With r2SCAN ΔSCF, we obtain for the Si–vacancy complex (Si_Ga–Va_Ga) in zinc-blende GaP (charge -2, atom: P with 3 Ga at 2.31 to 2.32 Å, 2.1 Å from the defect) (remark: such values missed their lab check, which had only other elements; one k-point can split like atoms by about 0.3 eV) a core-level P 2p binding-energy shift (relative to the perfect crystal) of -1.43 eV, an initial-state part of the P 2p shift (relative to the perfect crystal) of -1.42 eV and a final-state (screening) part of the P 2p shift (relative to the perfect crystal) of -0.01 eV.